| Compound | Symmetry | System | Functional | Remark | Result | observed |
|---|---|---|---|---|---|---|
| KHI2(100) surface | I4/mcm | 11.8 Å film | GGA-PBEsol | - | ionization potential 6.29 eV | - |
| Y4Pd2Ag | R-3m | - | HSE | doubtful: it includes the strain energy of another functional's geometry | enthalpy of formation -0.63 eV atom⁻¹ | - |
| Ce2Pd2Pb(100) surface | P4/mbm | 11.7 Å film | HSEsol | - | average DOS within approximately ±0.2 eV of the Fermi level 0.914 states/eV per atom | - |
| LiCo6Ge6(10-11) surface | P6/mmm | 11.2 Å film | HSE | doubtful: it includes the strain energy of another functional's geometry | γ_surf 1.88 J m-2 | - |
| VCr3 | Cmcm | neutral v(V), 32-atom cell, V-rich | HSE | doubtful: it includes the strain energy of another functional's geometry | defect formation enthalpy ΔHf 4.53 eV | - |
| AlB2 | - | (11-20) slab, about 8 Å thick, with Cd for the outermost Al | HSE | - | average DOS within approximately ±0.2 eV of the Fermi level 0.160 states/eV per atom | - |
| Cs2PdTeO6(11-20) surface | P-3m1 | 12.8 Å film | vdW-DF2 | - | ionization potential 6.16 eV | - |
| Pd6Cu2Ge | P-62m | - | r2SCAN+D3(BJ) | - | average DOS within approximately ±0.4 eV of the Fermi level 0.524 states/eV per atom | - |
| Ca5MgS6 | C2/m | - | MACE-MPA-0 (machine-learned potential) | - | arithmetic mean of the Voigt and Reuss shear moduli 38.67 GPa; Young's modulus (Voigt–Reuss–Hill average) 94.77 GPa; Poisson's ratio (Voigt–Reuss–Hill average) 0.226; vL (polycrystal) 6.519 km s⁻¹; transverse sound velocity vt of the polycrystalline aggregate 3.881 km s⁻¹; Debye temperature (elastic) 453.2 K | - |
| MgMn2Cl6 | C2/m | neutral Cu(i), 36-atom cell, from the pure elements | BEEF-vdW | not the ground state; doubtful: it includes the strain energy of another functional's geometry | defect formation enthalpy ΔHf 2.36 eV | - |
| GeS2 | P42/nmc | Sn(S), 1 in 16 | HSE06+D3(BJ) | doubtful: it includes the strain energy of another functional's geometry | substitution energy E_sub 1.60 eV | - |
| HfZr5In6(001) surface | Immm | 6.6 Å film | HSE | doubtful: it includes the strain energy of another functional's geometry | γ_surf 1.41 J m-2 | - |
| VMo(110) surface | Pm-3m | 12.9 Å film | HSE | - | vacuum work function 4.76 eV | - |
| ordered Hf0.25Ti0.75S2 | R-3m | - | GGA-PBEsol | - | bulk modulus K 51 GPa | - |
| Nb3Br8 | P-3m1 | two-dimensional (2D) nanosheet, 1 layer | SevenNet-0 (machine-learned potential) | doubtful: it includes the strain energy of another functional's geometry | enthalpy of formation -1.05 eV atom⁻¹ | - |
| Ga3Al5As7Sb | Cm | neutral Al-on-As antisite (site 6 of 7), 32-atom cell | GGA-PBEsol | doubtful: the moment doesn't fit the electron count, so bands are partly filled on this k-mesh | theoretical E_LUMO − E_HOMO 0.000 eV; theoretical largest energy gap near the Fermi level 0.205 eV | - |
| Mn5Si3-type Zr5Si3 | - | - | r²SCAN | - | average DOS within approximately ±0.4 eV of the Fermi level 0.482 states/eV per atom | - |
| beta-BeO | - | Se(Be), 1 in 16 | HSE12 | - | theoretical largest energy gap near the Fermi level 3.700 eV; theoretical E_LUMO − E_HOMO 3.700 eV | undoped BeO (wurtzite, P63mc): band gap = 10.5 eV (approximate value) |
| Sc2MoO6(001) surface | P42/mnm | 18.5 Å film | PBEsol+U | doubtful: it includes the strain energy of another functional's geometry | γ_surf 1.33 J m-2 | - |
| LaRhSn3 | I4mm | - | optPBE-vdW | doubtful: it includes the strain energy of another functional's geometry | enthalpy of formation -0.62 eV atom⁻¹ | - |
| In3Al2P2As3 | Imm2 | (100) surface, 8.2 Å film | HISS | - | theoretical E_gap 2.05 eV | - |
| NbMo3Fe8 | P3m1 | Mn substituting for Fe (site 4 of 4), 1 in 24 | GGA-PBEsol | doubtful | average DOS within approximately ±0.4 eV of the Fermi level 1.242 states/eV per atom; electron spin polarization in an energy window around EF 8.28 %; total magnetic moment per cell 10.56 Bohr magnetons; largest single-site spin moment (m_max) 1.054 Bohr magnetons | - |
| Ta2Mo2CN | P-3m1 | - | optB88-vdW | - | theoretical E_gap 0.00 eV | - |
| Y6BS5 | C2/m | - | GGA-PBEsol | - | average DOS within approximately ±0.4 eV of the Fermi level 0.316 states/eV per atom | - |